formula & space group & system & functional & remark & E_form [eV] \\
\hline
CoTe2 & Pnnm & neutral H interstitial, 24-atom cell, Te-rich & PBEsol & - & 0.84 \\
calcite-type gallium orthoborate & - & neutral boron-on-gallium antisite, 40-atom cell, from the pure elements & LDA & doubtful: it includes the strain energy of another functional's geometry & 2.18 \\
In₅AlP₂As₄ & Pm & neutral indium vacancy (site 4 of 5), 24-atom cell, from the pure elements & PET-OMAD-S+D3(BJ) (machine-learned potential) & - & 3.43 \\
open-framework elemental silicon (Si24) & - & neutral vacancy (site 2 of 3), 60-atom cell, from the pure elements & MACE-MPA-0 (machine-learned potential) & - & 2.58 \\
CaSO4 & P6222 & neutral S vacancy, 36-atom cell, from the pure elements & PBE & doubtful: it includes the strain energy of another functional's geometry & 7.43 \\
HfZrTiN3 & P3m1 & neutral Ti-on-Hf antisite, 24-atom cell, from the pure elements & r2SCAN+SOC & doubtful: it includes the strain energy of another functional's geometry & 0.04 \\
α-calcium pentafluoroaluminate & - & neutral fluorine vacancy (site 1 of 3), 28-atom cell, from the pure elements & optB88-vdW & doubtful: it includes the strain energy of another functional's geometry & 6.88 \\
Hf3ZrN4 & Cmmm & neutral Hf-on-Zr antisite, under +0.75% of biaxial strain in the (001) plane ({110} on the underlying cubic axes), 32-atom cell, from the pure elements & SevenNet-0 (machine-learned potential) & - & -0.14 \\